Within r²SCAN, Zr3TiFe2Al6 in R3m (remark: doubtful) is found to have an E<sub>f</sub> of -0.47 eV per atom.
Within r²SCAN, hexagonal GaBr<sub>2</sub>I in P6<sub>3</sub>/mmc, No. 194 (biaxial ε<sub>∥</sub> = -1.5%, (11-20) plane) is found to have an average ε<sub>∞</sub> of 4.638 and a directionally averaged long-wavelength refractive index of 2.154.
Within r²SCAN, tetragonal Be<sub>2</sub>SSe in P-4m2, No. 115 (+0.8% strain applied along the [110] axis) is found to have a mean transverse strain ε<sub>trans</sub> of -0.222 %.
orthorhombic NaTlSeTe in I2<sub>1</sub>2<sub>1</sub>2<sub>1</sub>, No. 24 was studied in PBEsol, where its bulk modulus equals 20 GPa.
rhombohedral Li<sub>4</sub>SrAs<sub>2</sub> in R-3m, No. 166 was studied in MACE-MPA-0 (machine-learned potential), where its G<sub>VRH</sub> equals 29.78 GPa, its modulus of elasticity (Hill average) equals 71.11 GPa, its C<sub>11</sub> equals 93.82 GPa, its C<sub>12</sub> equals 20.25 GPa, its C<sub>13</sub> equals 12.28 GPa and its C<sub>33</sub> equals 74.55 GPa.
Within PBEsol+D3(BJ), rhombohedral CsRbS in R-3m, No. 166 is found to have an E<sub>f</sub> of -1.19 eV per atom.
Within PBEsol, half-Heusler TiIrAs in F-43m is found to have a bulk modulus of 187 GPa.
tetragonal NaBO<sub>2</sub> in I-42d, No. 122 was studied in MACE-MPA-0 (machine-learned potential), where its G<sub>VRH</sub> equals 93.19 GPa, its modulus of elasticity (Hill average) equals 232.5 GPa, its C<sub>11</sub> equals 313.3 GPa, its C<sub>12</sub> equals 64.25 GPa, its C<sub>13</sub> equals 108.1 GPa and its C<sub>33</sub> equals 204.6 GPa.
tetragonal YCuMg<sub>5</sub> in P4/mmm, No. 123 was studied in r²SCAN-L, where its D(E) averaged from about 0.2 eV below to about 0.2 eV above E<sub>F</sub> equals 0.615 states/eV per atom.
Within HSE06, orthorhombic MoCoRh<sub>5</sub>Pb in Pmmm, No. 47 is found to have a D(E) averaged from about 0.2 eV below to about 0.2 eV above E<sub>F</sub> of 0.436 states/eV per atom.
Ag2Al2Se2TeS in P1 (at 2 GPa) was studied in MACE-MPA-0 (machine-learned potential), where its atomic volume equals 24.8 Å³ per atom.
Within HSE06, orthorhombic ScInN<sub>2</sub> in Pmmn, No. 59 (-3% strain applied along the [001] axis) is found to have a calculated E<sub>gap</sub> of 2.98 eV.